Calculated properties

Compound	Case	Method	Ru-O bond length (bond that breaks during the reaction) [Å]	MBO of the Ru–O bond that breaks in the reaction	Al-H bond length (bond that breaks during the reaction) [Å]	MBO of the Al–H bond that breaks in the reaction	Ru–H distance (bond formed in the reaction) [Å]	MBO of the Ru–H bond that forms in the reaction
reactant complex of the gas-phase ligand exchange Ru(acac)2(CO)2 + AlH3 → RuH(acac)(CO)2 + AlH2(acac)	singlet; acac: acetylacetonate	ωB97X-D3(BJ)	2.07	0.70	1.60	0.95	3.35	0.00